Simulation summary

According to PBEsol, MgIr8 [I4/mmm] (wavelength: 633, thickness: 10) has a b* component in CIE L*a*b* color space of 3, a chroma C* of 3, a fraction of incident solar radiation absorbed by a flat surface of 25 %, a light transmittance τv of a layer of thickness 10 nm under daylight illumination of 12 %, a width of the photon-energy range with indefinite permittivity of 0.00 eV and a reflectivity difference ΔR between polarisations at λ = 633 nm of 3 points.
At the r2SCAN+rVV10 level, PdSeCl [P42/mmc] (wavelength: 633, thickness: 10) shows a b* component in CIE L*a*b* color space of 2, a chroma C* of 2, a fraction of incident solar radiation absorbed by a flat surface of 48 %, a luminous transmittance T_lum at a film thickness of 10 nm of 50 % and a width of the photon-energy range with indefinite permittivity of 1.92 eV.
According to PBEsol, Mg2Ru2Ge [P4/mbm] (wavelength: 633, thickness: 10) has a b* component in CIE L*a*b* color space of 7, a chroma C* of 10, a fraction of incident solar radiation absorbed by a flat surface of 48 %, a light transmittance τv of a layer of thickness 10 nm under daylight illumination of 28 %, a width of the photon-energy range with indefinite permittivity of 0.32 eV and a reflectivity difference ΔR between polarisations at λ = 633 nm of 15 points.
At the r2SCAN+rVV10 level, K5Pd2As2 [Cmcm] (wavelength: 633, thickness: 10) shows a b* component in CIE L*a*b* color space of -4, a chroma C* of 5, a fraction of incident solar radiation absorbed by a flat surface of 70 %, a light transmittance τv of a layer of thickness 10 nm under daylight illumination of 61 %, a width of the photon-energy range with indefinite permittivity of 0.48 eV and a reflectivity difference ΔR between polarisations at λ = 633 nm of 5 points.
According to r²SCAN, LaAgCd [P-6m2] (wavelength: 633, thickness: 10) has a b* component in CIE L*a*b* color space of 14, a chroma C* of 14, a fraction of incident solar radiation absorbed by a flat surface of 34 %, a light transmittance τv of a layer of thickness 10 nm under daylight illumination of 38 %, a width of the photon-energy range with indefinite permittivity of 0.00 eV and a reflectivity difference ΔR between polarisations at λ = 633 nm of 5 points.
At the r²SCAN level, YbRu2As2 [I4/mmm] (wavelength: 633, thickness: 10) shows a b* component in CIE L*a*b* color space of 0.00, a chroma C* of 3, a fraction of incident solar radiation absorbed by a flat surface of 50 %, a light transmittance τv of a layer of thickness 10 nm under daylight illumination of 29 %, a width of the photon-energy range with indefinite permittivity of 0.00 eV and a reflectivity difference ΔR between polarisations at λ = 633 nm of 5 points.
According to r²SCAN, Ca3YTe4 [Pm-3m] (wavelength: 633, thickness: 10) has a b* component in CIE L*a*b* color space of -13, a chroma C* of 13, a fraction of incident solar radiation absorbed by a flat surface of 71 %, a luminous transmittance T_lum at a film thickness of 10 nm of 92 % and a width of the photon-energy range with indefinite permittivity of 0.00 eV.
At the r2SCAN+rVV10 level, BiScSe2 [R-3m] (wavelength: 633, thickness: 10) shows a b* component in CIE L*a*b* color space of -7, a chroma C* of 8, a fraction of incident solar radiation absorbed by a flat surface of 53 %, a luminous transmittance T_lum at a film thickness of 10 nm of 37 % and a width of the photon-energy range with indefinite permittivity of 0.97 eV.
At the PBEsol level, SrPt2Ga [R-3m] (wavelength: 800, thickness: 10) shows a b* component in CIE L*a*b* color space of 10, a chroma C* of 10, a fraction of incident solar radiation absorbed by a flat surface of 39 %, a light transmittance τv of a layer of thickness 10 nm under daylight illumination of 44 %, a width of the photon-energy range with indefinite permittivity of 0.25 eV and a reflectivity difference ΔR between polarisations at λ = 800 nm of 22 points.
At the PBEsol level, Au2Sb4Te3 [P-3m1] (wavelength: 633, thickness: 10) shows a b* component in CIE L*a*b* color space of 0.00, a chroma C* of 0.00, a fraction of incident solar radiation absorbed by a flat surface of 12 %, a light transmittance τv of a layer of thickness 10 nm under daylight illumination of 17 %, a width of the photon-energy range with indefinite permittivity of 0.00 eV and a reflectivity difference ΔR between polarisations at λ = 633 nm of 4 points.
According to PBE, MgPd2Sn [Fm-3m] (wavelength: 633, thickness: 10) has a b* component in CIE L*a*b* color space of -21, a chroma C* of 23, a fraction of incident solar radiation absorbed by a flat surface of 33 %, a luminous transmittance T_lum at a film thickness of 10 nm of 59 % and a width of the photon-energy range with indefinite permittivity of 0.00 eV.
According to PBEsol, BaMg2Hg2 [I4/mmm] (wavelength: 555, thickness: 10) has a b* component in CIE L*a*b* color space of 5, a chroma C* of 5, a fraction of incident solar radiation absorbed by a flat surface of 30 %, a light transmittance τv of a layer of thickness 10 nm under daylight illumination of 34 %, a width of the photon-energy range with indefinite permittivity of 0.00 eV and a reflectivity difference ΔR between polarisations at λ = 555 nm of 16 points.